DFT results

| formula | space group | system | expt. | method | result |
|---|---|---|---|---|---|
| Fe4Ni5 | #139 | - | - | r2SCAN | density 8.54 g/cm³; energy above competing phases 30 meV/atom; cohesive energy 4.73 eV/atom; states at Fermi level 0.98 per eV per atom |
| Na2BaS4 | #140 | - | - | r²SCAN+rVV10 | density 3.03 g/cm³; energy above competing phases 41 meV/atom; cohesive energy 3.66 eV/atom |
| Sr5Ru2O9 | I4/mmm | no spin | - | r2SCAN | density 5.76 g/cm³; cohesive energy 5.35 eV/atom; states at Fermi level 0.419 per eV per atom |
| Sc6O5N | #123 | - | - | r2SCAN | density 4.56 g/cm³; energy above competing phases 66 meV/atom; cohesive energy 6.60 eV/atom; states at Fermi level 0.35 per eV per atom |
| BeAlAsTe | #160 | - | - | r2SCAN | density 4.33 g/cm³; energy above competing phases 18 meV/atom; cohesive energy 3.66 eV/atom |
| RbTlMn3Te4 | Pbam | - | - | r²SCAN+rVV10 | density 5.62 g/cm³; energy above competing phases 1 meV/atom; cohesive energy 3.33 eV/atom |
| GeN2S2O8F6 | #14 | - | - | rev-vdW-DF2 | density 2.55 g/cm³; energy above competing phases 17 meV/atom |
| DyFe2Co9 | #127 | - | - | r2SCAN | density 8.96 g/cm³; energy above competing phases 55 meV/atom; states at Fermi level 0.90 per eV per atom |
| Ti2NbB6 | #191 | - | - | r2SCAN | density 5.35 g/cm³; energy above competing phases 6 meV/atom; states at Fermi level 0.23 per eV per atom |
| B2O3-I | - | - | density 2.56 g/cm³ (B2O3-I (hexagonal)), cohesive energy 6.4718 eV per atom (hexagonal, 0 K) | r2SCAN | density 2.53 g/cm³; energy above competing phases -1553 meV/atom; cohesive energy 6.72 eV/atom |
| Pr2Cu2O5 | Pbam | - | - | r²SCAN+U | density 7.27 g/cm³; energy above competing phases 17 meV/atom |
| NaCl-type DyBi | - | - | - | r²SCAN+rVV10 | density 10.00 g/cm³; energy above competing phases -271 meV/atom; states at Fermi level 0.12 per eV per atom |
| Ca3SnTe4 | #221 | - | - | r²SCAN+rVV10 | density 4.87 g/cm³; energy above competing phases 6 meV/atom; cohesive energy 4.03 eV/atom |
| orthorhombic MgSiN2 | - | - | density 3140 kg/m³ (ceramic, 300 K) | r2SCAN | density 3.15 g/cm³; energy above competing phases -215 meV/atom; cohesive energy 5.36 eV/atom |
| ThBeSi | #194 | - | - | r2SCAN | density 7.81 g/cm³; energy above competing phases -123 meV/atom; cohesive energy 5.49 eV/atom; states at Fermi level 0.19 per eV per atom |
| BaGe | Cmcm | - | - | r2SCAN | density 5.27 g/cm³; energy above competing phases -30 meV/atom; cohesive energy 3.68 eV/atom; states at Fermi level 0.23 per eV per atom |
| SrPb3O | #129 | - | - | r2SCAN | density 9.20 g/cm³; energy above competing phases 94 meV/atom; cohesive energy 3.71 eV/atom; states at Fermi level 0.33 per eV per atom |
| Zr4N5 | #87 | - | - | r2SCAN | density 6.15 g/cm³; energy above competing phases 56 meV/atom; cohesive energy 6.98 eV/atom; states at Fermi level 0.19 per eV per atom |
| Tl3BiO3 | #198 | - | - | r2SCAN | density 8.47 g/cm³; energy above competing phases 35 meV/atom; cohesive energy 3.30 eV/atom |
| In6Ga | #14 | - | - | r2SCAN | density 6.98 g/cm³; cohesive energy 2.46 eV/atom; states at Fermi level 0.41 per eV per atom |
| pyrochlore Sc2Si2O7 | - | - | density 4.28 g/cm³ (pyrochlore) | r²SCAN+rVV10 | density 4.30 g/cm³; energy above competing phases 40 meV/atom; cohesive energy 6.90 eV/atom |
| Cu3NiSiS5 | #1 | - | - | r2SCAN | density 4.21 g/cm³; energy above competing phases 26 meV/atom; cohesive energy 4.07 eV/atom; states at Fermi level 0.31 per eV per atom |
| SrIr2O6 | #12 | - | - | r2SCAN | density 7.46 g/cm³; energy above competing phases 13 meV/atom; cohesive energy 5.08 eV/atom |
| NaMnInF6 | #102 | - | - | r²SCAN+U | density 4.10 g/cm³; energy above competing phases -6 meV/atom |